First-principles data

When NbO6Zr2 in No. 71 is calculated with PBE (remark: doubtful: it includes the strain energy of another functional's geometry), the energy of formation is -3.00 eV/atom.